First-principles data

- non-crystalline InGaZnO4 formed by cooling at 3 kelvin per picosecond, O atom (bonded to 1 Ga and 2 Zn; to 1 In, 1 Ga and 2 Zn without the defect; 2.64 Å from the defect) at interstitial H (charge -1; as a hydroxyl; nearest metals Zn at 2.3 Å, Zn at 2.5 Å, In at 2.6 Å, In at 2.6 Å and Ga at 3.0 Å): r²SCAN (remark: such values missed their lab check; a learned potential made the glass; it may ionize in a larger cell; metals trap two of the electrons, and in HSE06 such forms are almost never as stable as charge +1) ¹⁷O quadrupolar coupling constant C_Q -3.68 MHz, asymmetry ηQ of the quadrupole coupling tensor 0.74
- MgO (rock salt), (001) film clamped to the lattice of NbN, space group I4/mmm: r2SCAN+rVV10 (remark: not checked against measurements) O contribution to the valence band maximum 0.99, fraction of Mg character at the bottom of the conduction band 0.50, fraction of O character at the bottom of the conduction band 0.50
- W (110), bare, Mo(C6H6)2 adsorbed on a full inhibitor layer of (dimethylamino)trimethylsilane (bound by SiMe3(NMe2) → SiC5H14N* + ½ H2; 2.0 per nm²), less one molecule per cell,, 1.48 nm² cell: transition-state theory on r2SCAN+rVV10 (remark: not checked against measurements; a structure isn't fully relaxed; with estimated vibrations) activation energy for molecular desorption from the Arrhenius equation at 250 °C 3.79 eV, log10 A (s⁻¹), molecular desorption, 250 °C 17.6, decadic logarithm of the molecular desorption rate constant in s⁻¹ at 150 °C -27.6, decadic logarithm of the molecular desorption rate constant in s⁻¹ at 250 °C -19.0, decadic logarithm of the molecular desorption rate constant in s⁻¹ at 350 °C -13.1
- hexagonal magnesium (Mg) in P63/mmc, four-layer cubic inclusion on (0001), both faces together: r²SCAN (remark: rough) expansion normal to the fault plane 0.06 Å
- non-crystalline In-Zn oxide of metal composition In:Zn = 1:5, O atom (bonded to 4 Zn; 2.96 Å from the defect) at interstitial H (charge -1; as a hydroxyl; nearest metals Zn at 2.4 Å, Zn at 2.4 Å, Zn at 2.6 Å, Zn at 2.8 Å and Zn at 2.9 Å): LAK on r2SCAN geometries (remark: such values missed their lab check; a learned potential made the glass; it may ionize in a larger cell; metals trap two of the electrons, and in HSE06 such forms are almost never as stable as charge +1; includes a lasting rearrangement of the glass; the sign means little, as η is near 1) ¹⁷O quadrupolar coupling constant C_Q 1.53 MHz
- tin cluster (n = 4) on a monolayer WSe2 support, lowest form found, unreacted with the surface: GGA-PBEsol (remark: the same calculation in r2SCAN+rVV10 missed its lab check; the program warned about an electronic state; the flat form isn't level) cluster binding energy per atom with respect to atoms in vacuum (> 0 if bound) 2.64 eV
- process CH3C(O)OOH + Si(OH)3(GeH3) → CH3COOH + Si(OH)3(OGeH3) in the aqueous phase, undissociated molecules at 1 mol/L in pure water, no explicit solvent: DLPNO-CCSD(T)/CBS//B3LYP-D4 plus ωB97M-V/SMD solvation (remark: checked against only a few measurements) ΔG of reaction (25 °C) -477.8 kJ/mol
- the reaction Hf(NH2)Cl2* → Hf(NH2)Cl* + Cl* on Hf/N-terminated HfN(100): r2SCAN+rVV10//rev-vdW-DF2 (remark: the same calculation in rev-vdW-DF2 missed its lab check) reaction barrier measured from the adsorbed reactant 0.37 eV